Computed values

Q: What does HSE06 hybrid DFT give for the neutral Ga vacancy (V$_{Ga}$) (site 6 of 6) in AlAsGa$_{6}$Sb$_{6}$ in R3m (calculated in a cell of 42 atoms)?
A: The density of states within about 0.4 eV of the Fermi level is 0.159 states/eV per atom.

Task: estimate the MS2 result for C$_{3}$Ge$_{2}$Si$_{7}$ in Cm.
Answer: density of states within about 0.4 eV of the Fermi level 0.088 states/eV per atom

Task: estimate the AM05 result for the neutral N vacancy (V$_{N}$) (next to 3 Mg, 2 Ta and 1 Ti) in Mg$_{4}$N$_{8}$Ta$_{3}$Ti in R$\bar{3}$m (calculated in a cell of 32 atoms).
Answer: density of states within about 0.4 eV of the Fermi level 0.283 states/eV per atom

Task: estimate the HSE03 result for a Ti atom occupying a Si lattice site (Ti$_{Si}$) in SiZr$_{2}$ in I4/mcm (1 of 8 replaced).
Answer: density of states within about 0.4 eV of the Fermi level 0.619 states/eV per atom

Q: What does MS-B86bl give for neutral antisite Si on the Cu sublattice (Si$_{Cu}$) (site 3 of 5) in Cu$_{5}$Si in Cm (calculated in a cell of 36 atoms)?
A: The density of states within about 0.4 eV of the Fermi level is 0.288 states/eV per atom.

Task: estimate the r²SCAN+D3(BJ)-ATM result for a neutral Pt vacancy (next to 5 Pt, 4 Sc and 3 Si) in Sc3Pt7Si4 in P-1 (28-atom cell).
Answer: density of states within about 0.4 eV of the Fermi level 0.432 states/eV per atom

Task: estimate the HSEsol result for a S atom occupying a N lattice site (S$_{N}$) (site 4 of 6) in N$_{6}$TiVW$_{4}$ in Pm (1 of 12 replaced).
Answer: density of states within about 0.4 eV of the Fermi level 0.348 states/eV per atom

Q: What does r²SCAN+rVV10 give for a sheet of Nb3VTe8 (remark: not the ground state)?
A: The density of states within about 0.4 eV of the Fermi level is 0.416 states/eV per atom, the spin polarisation near the Fermi level is 12.35 % and the largest spin moment on one atom is 2.028 μB.

Q: What does DFT (PBEsol) give for Ge substituting for As (4-fold site) in CdAs4 in P21/c (1 in 24)?
A: The density of states within about 0.4 eV of the Fermi level is 0.172 states/eV per atom.

Q: What does HSE06 hybrid DFT give for Hg$_{2}$LaPd$_{2}$ in Fmmm?
A: The density of states within about 0.4 eV of the Fermi level is 0.459 states/eV per atom.

Q: What does r2SCAN meta-GGA give for a Ga atom occupying a Zn lattice site (Ga$_{Zn}$) in BaNi$_{3}$Zn$_{2}$ in P6/mmm (doped with 25% gallium)?
A: The density of states within about 0.4 eV of the Fermi level is 0.484 states/eV per atom.

Q: What does DFT (PBEsol) give for a Ga atom occupying an Al lattice site (Ga$_{Al}$) (4-fold site) in Al$_{2}$La$_{2}$Pd in C2/m (1 of 12 replaced)?
A: The density of states within about 0.4 eV of the Fermi level is 0.766 states/eV per atom.

Task: estimate the HISS result for the neutral Ti vacancy (V$_{Ti}$) in PPt$_{5}$Ti in P4/mmm (calculated in a cell of 28 atoms) (remark: doubtful).
Answer: density of states within about 0.4 eV of the Fermi level 0.192 states/eV per atom

Q: What does HSE06 hybrid DFT give for a C atom occupying a P lattice site (C$_{P}$) in PPd$_{3}$Sr in Pm (1 of 6 replaced)?
A: The density of states within about 0.4 eV of the Fermi level is 0.295 states/eV per atom.

Task: estimate the r2SCAN meta-GGA result for michenerite (BiPdTe).
Answer: density of states within about 0.4 eV of the Fermi level 0.416 states/eV per atom

Task: estimate the DFT (PBEsol) result for Zr substituting for Ti (site 1 of 2) in Ti2AlC in R3m (1 in 14).
Answer: density of states within about 0.4 eV of the Fermi level 0.450 states/eV per atom

Task: estimate the DFT (PBEsol) result for a Zr atom occupying a Ti lattice site (Zr$_{Ti}$) (next to 8 Ti and 4 Zn) in AuTi$_{4}$Zn in P4/mmm (1 of 16 replaced).
Answer: density of states within about 0.4 eV of the Fermi level 0.773 states/eV per atom

Q: What does r²SCAN+SOC give for Ge$_{2}$Rh$_{3}$ in P$\bar{3}$m1 (remark: doubtful)?
A: The density of states within about 0.4 eV of the Fermi level is 0.301 states/eV per atom.

Task: estimate the TM result for an Ag atom occupying a Rh lattice site (Ag$_{Rh}$) in GaRhV$_{6}$ in Pm$\bar{3}$ (1 of 4 replaced).
Answer: density of states within about 0.4 eV of the Fermi level 1.164 states/eV per atom

Task: estimate the DFT-LDA result for Ru5Sn7 in I4mm.
Answer: density of states within about 0.4 eV of the Fermi level 0.723 states/eV per atom

Task: estimate the r2SCAN meta-GGA result for a Ni atom occupying a Cd lattice site (Ni$_{Cd}$) in B1 CdSe (1 of 16 replaced) (remark: doubtful: the average over energy may be far from the value at the Fermi level itself, and can even change the other way).
Answer: density of states within about 0.4 eV of the Fermi level 0.176 states/eV per atom

Q: What does HSE06 hybrid DFT give for Nb$_{3}$Ti in Fm$\bar{3}$m?
A: The density of states within about 0.4 eV of the Fermi level is 1.373 states/eV per atom.

Task: estimate the r²SCAN-L result for TaW3Se6Te2 in P-6m2.
Answer: density of states within about 0.4 eV of the Fermi level 0.225 states/eV per atom

Task: estimate the HSE06 hybrid DFT result for a neutral Ti vacancy (site 2 of 2) in Ti4ZnInO2 in P-6m2 (32-atom cell).
Answer: density of states within about 0.4 eV of the Fermi level 0.416 states/eV per atom